Computed values

Ba2PrInSe5 [Cmc21]; r2SCAN+rVV10; electron DOS effective mass 0.27 m0; effective density of states for electrons at room temperature 3.5e+18 per cm³; CB1–CB2 separation 0.49 eV; valence-band hole effective mass 0.89 m0; valence-band density-of-states effective mass 1.2 m0; effective density of states for holes at room temperature 3.2e+19 per cm³
Ba2CuMgV2F14 [C2/c]; r2SCAN+U; total magnetic moment per atom 0.1 μB per atom
HfTaW$_{14}$ intermetallic [Cmmm, no. 65]; r²SCAN; PDOS(E$_F$) of hafnium 5d orbitals per eV per atom of Hf 0.24; PDOS(E$_F$) of tantalum 5d orbitals per eV per atom of Ta 0.24; PDOS(E$_F$) of tungsten 5d orbitals per eV per atom of W 0.28
Zr6MnSi2 [P-62m]; r²SCAN; formation enthalpy -0.5 eV atom⁻¹
Hf$_3$Pd$_2$CuAl$_3$ intermetallic [P-62m, no. 189]; r²SCAN; PDOS(E$_F$) of hafnium 5d orbitals per eV per atom of Hf 0.71; PDOS(E$_F$) of palladium 4d orbitals per eV per atom of Pd 0.21; PDOS(E$_F$) of copper 3d orbitals per eV per atom of Cu 0.095; PDOS(E$_F$) of aluminum 3p orbitals per eV per atom of Al 0.18
barium platinum silver nitride (Ba$_2$PtAgN) [P4/mmm, no. 123]; r2SCAN+rVV10; electron occupation of the 2p subshell per nitrogen atom 4.3; DOS-weighted average of E − E$_F$ over occupied N 2p states -4.59 eV
CaPdSeO$_6$ [P312, no. 149]; r²SCAN; B/G ratio 2.02; compressional wave velocity 6.41 km/s; speed of sound (transverse waves) 3.50 km/s; average speed of sound 3.90 km/s; Debye temperature 506 K; minimum phonon thermal conductivity 1.4 W/(m K)
Rb$_3$Ca(PO$_4$)$_2$ [C2/m, no. 12]; r²SCAN; net magnetization 0.052 T
strontium platinum silicide (SrPtSi$_2$) [R-3m, no. 166]; r²SCAN; bandwidth of hyperbolic dispersion 0.00 eV; average interband dielectric loss factor ε″ over the 800–2500 nm band 16
barium gold zinc silicide (Ba$_2$Au$_6$ZnSi) [Fm-3m, no. 225]; r²SCAN; Fermi-level density of states 0.26 per eV per atom
Ce$_5$CmN$_6$ [C2/m, no. 12]; r²SCAN; magnetic moment per Cm site 6.48 μ_B
Cr$_5$Ir intermetallic [P4/mmm, no. 123]; r²SCAN; net magnetization 0.44 T; Fermi-level spin polarization 87 %
Nb4Co5Sb5 [I-4]; r²SCAN; electron eff. mass (ab plane) 2.1 m0; electron mass parallel to the c-axis 1.9 m0
NaFe$_3$(PO$_4$)$_3$ [C2/c, no. 15]; r2SCAN+U shifted to the HSE06 gap; n(0) 2.08; electronic contribution to the dielectric constant 4.33; real refractive index (589 nm) 1.70; long-wavelength birefringence 0.386; optical birefringence at 589 nm 0.400; direct absorption edge (α = 1 μm⁻¹) 1.23 eV
EuReH9 [Cmcm]; r²SCAN; average volume of europium atoms by Bader partitioning 19.7 Å3; average volume of rhenium atoms by Bader partitioning 13.2 Å3; average volume of hydrogen atoms by Bader partitioning 7.1 Å3
Sc3IrGa2Al3 [P-62m]; r²SCAN; electron occupation of the 3d subshell per scandium atom 1.8; DOS-weighted average of E − E$_F$ over occupied Sc 3d states -1.76 eV; electron occupation of the 5d subshell per iridium atom 8.2; DOS-weighted average of E − E$_F$ over occupied Ir 5d states -2.90 eV; electron occupation of the 4s subshell per gallium atom 1.1; DOS-weighted average of E − E$_F$ over occupied Ga 4s states -6.65 eV